According to r2SCAN, O interstitial in amorphous In-Ga-O (In:Ga = 1:2) (q = -1, bond distances in Å: O-Ga 1.89, O-Ga 2.22, O-In 2.22) (remark: a learned potential made the glass) has a Bader charge of that O of -0.92 e.

At the PBEsol level, the (-6 6 5)//(1 -1 -3) asymmetric tilt boundary between CsCl-type NiAl grains misoriented by 34.3° about [110] (remark: not checked against measurements; a lower structure may exist) shows a grain boundary energy of 1.07 J/m².

At the binary-encounter-Bethe (BEB) theory on Hartree-Fock orbitals with an ωB97M-V threshold level, gaseous GeCl2(NCMe) (name: (acetonitrile)dichlorogermanium) (remark: not checked against measurements) shows a peak total electron-impact ionization cross section of 15.9 Å² and an electron energy at the peak of the ionization cross section of 69 eV.

At the PBE0-D3(BJ) on r2SCAN+rVV10 geometries level, the reaction Si-OH + H2 → Si-H + H2O of one molecule with one Si-OH bond in amorphous SiO2 containing one OH for every six silicon atoms (simulated as Si36O75H6) (attack at Si in 4-fold O coordination, leaving O attached to 1 H and 1 Si with a bond angle of 114°, at one 1.62 Å bond selected for a low-energy TS) (remark: barely checked against measurements; the glass is a bond-switching model; probably about 0.2 eV too low, to judge by coupled cluster on molecules; the highest of 2 saddles) shows a transition-state energy (relative to the free gas and the empty glass) of 2.15 eV and an activation barrier (from the molecule's lowest state beside the bond) of 2.29 eV.

At the PBEsol ΔSCF on r2SCAN+rVV10 geometries level, a Cl atom (bonded to Si of the surface; Cl-surface Si 2.08 Å) of reacted Cl2 (split into 2 × Cl (on Si)) on Si(100)-(2×1) with the dangling bond of every dimer atom saturated by one Cl (adsorbed at an areal density of 0.85/nm²) (remark: other products may be lower) shows a core-level Cl 2p3/2 binding energy (from the vacuum level of the adsorbate-free surface, calibrated to one measured line) of 204.36 eV.

At the rev-vdW-DF2//r2SCAN+rVV10 level, the reaction O-H* + TiCl4 → O-TiCl3* + HCl on TiN(111) covered by a complete O layer continuing the N sublattice, with H on one third of the O atoms (simulation cell cross-section 0.93 nm²) (remark: r2SCAN+rVV10 missed its lab check on barriers; a structure isn't fully relaxed) shows an activation barrier (from the adsorbed state) of 0.49 eV and a transition-state energy (relative to the separated reactants) of -0.23 eV.

According to RPBE, GeH4 on the 0.5 ML threefold-O (2×1) precovered Mo(110) surface (associative (non-dissociative) adsorption at 0.89 nm⁻²) (remark: not checked against measurements; at best metastable, as a reacted form is lower in r2SCAN+rVV10) has an adsorption energy (negative if bound) of -0.02 eV.

At the r2SCAN+rVV10 level, a shorted capacitor of tetragonal (P4mm) PbTiO3 (001) between VN(001) electrodes (17 cation planes thick, ending in PbO, rock-salt VN strained to fit the film, abrupt single-domain model) (remark: this method missed its lab check; the electrode is strained by up to 5.3%; carriers spilled into the film in r2SCAN+rVV10, so barriers and fields reflect a pinned band edge, not the interface; includes any change in the interface's bonding) shows a change in the electron barrier on polarization switching (pointing away from the electrode minus toward it) of -0.07 eV, a change in the electron barrier on polarization switching (pointing away from the electrode minus toward it, scaled to a thick film) of -0.07 eV and an effective screening length of -0.003 Å.

According to rev-vdW-DF2//r2SCAN+rVV10, InCp adsorbed on hydroxylated bixbyite In2O3(111), with 3.4 bridging OH per nm² (coverage 0.56 per nm², intact) (remark: not checked against measurements) has an adsorption energy (negative if bound) of -0.79 eV.

According to PBE0-D3(BJ) on r2SCAN+rVV10 geometries, the reaction Ta-O + H2 → Ta-H + H-O of one molecule with one Ta-O bond in amorphous Ta2O5 (at one 1.98 Å bond picked for a low transition state and for a low product, with the attacked Ta bonded to 5 O, and the leaving O to 2 Ta at an angle of 105° to the bond) (remark: not checked against measurements; a learned potential made the glass; the search is unsure in glasses with a metal) has an energy of the molecule beside the bond before it reacts (relative to the free gas and the empty glass) of -0.11 eV.

According to HSE06-D3(BJ)//r2SCAN+rVV10, the etch step (*N)2(*NH)Si(OCH3) + HF(g) → (*N)2SiF(OCH3)···*NH2 (HF adding across the Si-N back bond (to *NH)) on NH2/NH-terminated β-Si3N4(0001) (6.0 NH2/nm², 6.0 NH/nm²) (supercell cross-section 1.50 nm²) (remark: r2SCAN+rVV10 missed its lab check on barriers) has an activation barrier (from the adsorbed state) of 1.49 eV, a transition-state energy (relative to the separated reactants) of 0.79 eV and a reverse barrier of 0.30 eV.

According to PBEsol, wurtzite SrO (at equilibrium lattice parameters) (remark: not checked against measurements; the wurtzite cell's phonons weren't tested) has an energy relative to the rock-salt phase of 147.6 meV per formula unit.

According to r2SCAN, a Ga atom (bonded to 5 O; 3.89 Å from the defect) at an O vacancy (charge 0; the missing O was bonded to 3 Ga; nearest metals Ga at 1.2 Å, Ga at 1.9 Å, Ga at 2.5 Å, Ga at 3.3 Å and Ga at 3.4 Å) in Ga2O3 with an amorphous structure (remark: not checked against measurements; a learned potential made the glass; includes a lasting rearrangement of the glass; with the core hole its sign may differ) has an initial-state Ga 1s binding-energy shift (relative to its element's mean in the defect-free film) of -0.05 eV and an initial-state Ga 1s binding-energy shift (relative to the same atom without the defect) of 0.23 eV.

At the transition-state theory on optB88-vdW//r2SCAN+rVV10 level, the reaction [C4H10O3P]* + Ru(tmm)(CO)3 → [C4H10O3P]Ru(tmm)(CO)2* + CO (Ru(tmm)(CO)3 = tricarbonyl(trimethylenemethane)ruthenium) at a full inhibitor layer of butylphosphonic acid (bound by BuPO3H2 → PC4H10O3* + ½ H2; 5.4 per nm²) on pristine Cu(111) (1.48 nm² supercell, gas pressure 10 Pa) (remark: not checked against measurements; from a constrained structure, not a true saddle; the final products' energy is unknown; with estimated vibrations) shows a log10 of the net rate per site in s⁻¹, ignoring competing reactions (150 °C) of -60.3, a log10 of the net rate per site in s⁻¹, ignoring competing reactions (250 °C) of -48.9 and a log10 of the net rate per site in s⁻¹, ignoring competing reactions (350 °C) of -41.1.

At the r2SCAN level, vacancy-mediated migration of tantalum in tetragonal tungsten silicide (I4/mmm) (replacing tungsten, with a tungsten-site vacancy as its partner) (remark: a structure wasn't relaxed in its final electronic state) shows a Bader charge of Ta (in the lowest state) of 0.82 e, a magnetic moment of Ta (in the lowest state) of 0.0 μB, a relaxation volume (in the lowest state) of 0.0 Å³, a shortest Ta-Si distance (in the lowest state) of 2.61 Å and a shortest Ta-W distance (in the lowest state) of 3.21 Å.

At the r2SCAN+rVV10 level, yttrium-doped tetragonal Hf0.5Zr0.5O2 (space group P42/nmc) with Y on 6.25% of its cation sites and compensating vacancies on 1.56% of its O sites (-3% biaxial strain relative to the polar phase's (111) plane, lowest-energy orientation for this phase, one Hf15Zr15Y2O63 SQS cell) (remark: the tetragonal cell is distorted, and is tetragonal only on average) shows an effective coordination number of O of 3.3 and a mean bond length of O of 2.132 Å.

According to rev-vdW-DF2, CH3 adsorbed on Si-terminated TiSi(210) (axes b < c < a) (remark: this method missed its lab check) has an adsorption energy (negative if bound) of -2.07 eV and a formation energy (against CH4(g) and H2(g)) of 0.39 eV.

At the r2SCAN+rVV10 level, OH-covered am-InGaZnO4 in a rearranged geometry, with 3.4 × 10¹⁴ OH/cm² replaced by F (1.16 nm^2 surface supercell) (remark: from a provisional projection; one patch of a glass that a learned potential made) shows a mean ICOHP of the intact back bonds to O before the modification (surface Zn bonded to 1 F of the added atoms) of -1.65 eV and a mean ICOHP of the intact back bonds to O after the modification (surface Zn bonded to 1 F of the added atoms) of -1.67 eV.

According to HSE06, a silicon substitutional on hafnium (Si_Hf) in ferroelectric orthorhombic hafnium dioxide (charge +1, spin 1/2, about C1 symmetry, nucleus: Hf with 7 O at 2.04 to 2.32 Å, 3.54 Å from the atom with the most spin) (remark: the electron may be partly the host's own; the isotropic part lacks core polarization) has an isotropic ¹⁷⁷Hf hyperfine coupling a of -5.17 MHz and an axial ¹⁷⁷Hf hyperfine coupling b (A∥ = a + 2b) of 0.15 MHz.

At the rev-vdW-DF2 level, the reaction Ru(C6H6)(tmm)* + O* → Ru(cyclo[CCHCHCHCHCH])(tmm)* + OH* on Ru(0001) (tmm: trimethylenemethane) shows a C-H distance in the transition state (breaking bond) of 1.60 Å, a H-O distance in the transition state (forming bond) of 1.10 Å, a magnitude of the transition state's imaginary frequency (rigid slab) of 343 cm-1, a net Bader charge on the adsorbate in the transition state of -0.84 e and a zero-point correction to the forward barrier of -0.14 eV.

According to optB88-vdW//rev-vdW-DF2, the reaction Si2H6* + F* → SiH3SiH2* + HF* on Ir(111) precovered with 7.8 F per nm² (1.03 nm² cell) (remark: the same calculation in rev-vdW-DF2 missed its lab check on clean surfaces' barriers; an adsorbed state may be short-lived; only a state on top of the layer, and a chemisorbed one may have been missed; it may split as it lands; only an estimate, as no saddle converged; a reactant or product has no intact minimum; the top lies below the separated reactants or products) has an activation barrier from the separately adsorbed reactants of -0.66 eV.

According to HSE06 + Boltzmann transport with a constant relaxation time, orthorhombic YAlSi (Cmcm) (r2SCAN-optimized geometry with lattice parameters a < c < b) (remark: the same calculation in r2SCAN missed its lab check on Hall coefficients for a constant mean free path; the mean Hall coefficient's sign depends on the scattering that is assumed; so anisotropic that a polycrystal's value can lie far from the mean) has an ordinary weak-field Hall coefficient at 295 K (negative if electron-like) (field along a) of -2.41 ×10⁻¹⁰ m³/C, an ordinary weak-field Hall coefficient at 295 K (negative if electron-like) (field along b) of -3.39 ×10⁻¹⁰ m³/C, an ordinary weak-field Hall coefficient at 295 K (negative if electron-like) (field along c) of 4.34 ×10⁻¹⁰ m³/C and an ordinary weak-field Hall coefficient at 295 K (negative if electron-like) (averaged over directions) of -0.486 ×10⁻¹⁰ m³/C.

According to RPBE//rev-vdW-DF2, CH3CH/Ti5Si3(0001) with mixed Si/Ti termination (remark: the same calculation in rev-vdW-DF2 missed its lab check; its magnetic state may differ from rev-vdW-DF2's; the program warned about an electronic state) has a formation energy (against CH4(g) and H2(g)) of 1.36 eV.

According to r2SCAN, a C dangling bond (backed by three Si) with added F near the interface of nitrided SiO2 on the polar faces of 4H-SiC (1.0 Å into the 4H-SiC from interface 2, the C face, (000-1), of 4H-SiC against nitrided SiO2) (remark: one site in one model; the site was built around H, so may be tight; a lower structure may be missing; not checked against measurements) has a binding energy (positive if bound) relative to a free F atom (charge 0 before and after) of 3.67 eV, a binding energy (positive if bound) relative to a free F atom (Fermi level at the VBM of 4H-SiC) of 3.67 eV, a binding energy (positive if bound) relative to a free F atom (Fermi level at mid-gap of 4H-SiC) of 3.67 eV and a binding energy (positive if bound) relative to a free F atom (Fermi level at the CBM of 4H-SiC) of 2.40 eV.

At the ωB97X-D3(BJ) level, the metathesis reaction SiHCl3 + Zn(C2H5)2 → SiCl3CH2CH3 + ZnH(C2H5) in the gas phase shows a Si-H distance (reacting bond in the first reactant) of 1.47 Å, a Si-H Mayer bond order (reacting bond in the first reactant) of 0.94, a Hirshfeld charge on the Si in the first reactant of 0.35 e, a Zn-C distance (reacting bond in the second reactant) of 1.96 Å, a Zn-C Mayer bond order (reacting bond in the second reactant) of 0.97 and a Hirshfeld charge on the Zn in the second reactant of 0.48 e.

At the r2SCAN level, monoclinic (P21/c) HfO2 with V on 12.5% of the cation sites and compensating vacancies on 3.12% of the cation sites (stress-free, one quasi-random Hf27V4O64 cell) (remark: not checked against measurements) shows an energy relative to the polar Pca21 phase of -63.8 meV per formula unit.

According to PBEsol on rescaled r2SCAN geometries, cubic IrAl (Pm-3m) (remark: not checked against measurements) has a bulk ballistic conductance per area at 300 K (along [011]) of 0.321 ×10¹⁵ S/m².

According to optB88-vdW//rev-vdW-DF2, orthorhombic Ti7Cl16 (Pnnm) (remark: not checked against measurements; open d shells are described poorly without a U) has a harmonic enthalpy of formation at 298 K (from solid Ti and Cl2 gas at 1 bar) of -1.808 eV/atom.

At the harmonic transition-state theory on RPBE//rev-vdW-DF2 level, SiH3CH3(a) → SiH2CH3(a) + H(a) on the Si-terminated (10-12) face of TaSi2 (remark: a reactant or product has no intact minimum) shows a log10 of the backward rate constant in s⁻¹ (300 °C, per site at unit coverages) of 8.3.

According to HSE06 on r2SCAN+rVV10 geometries, polar orthorhombic (Pca21) HfO2 with Ti on 6.25% of the cation sites (stress-free, one quasi-random Hf30Ti2O64 cell, uniform polarization reversal with oxygen crossing the cation planes, through Pbcm) (remark: not checked against measurements) has a switching barrier of 181.4 meV per formula unit.

At the B2GP-PLYP-D3(BJ)//ωB97X-D3(BJ) level, gaseous Ir(CO)(PF3) (name: carbonyl(trifluorophosphine)iridium) (remark: not checked against measurements) shows a vertical ionization energy of 8.63 eV, an adiabatic electron affinity of 2.52 eV and an anion vertical detachment energy of 3.32 eV.

At the ωB97M-V//ωB97X-D3(BJ) level, the gas-phase dissociation HfMeF2⁺ → HfF2⁺ + CH3 (remark: not checked against measurements) shows a dissociation energy at 0 K of 3.46 eV.